Al4 As1 Ga1 Sb4 [Cm, #8] by LAK -> formation enthalpy -0.29 eV/atom
K1 La1 O6 Ti2 [I-42m, #121] by DFT-r2SCAN -> formation enthalpy -3.31 eV/atom
In2 Se1 Te1 [R3m, #160], nanosheet, 1-layer by MACE-MPA-0+D3(BJ) (machine-learned potential) -> formation enthalpy -0.30 eV/atom
Re1 S1 Se3 V1, nanosheet by PET-OMat-S (machine-learned potential) -> formation enthalpy -0.61 eV/atom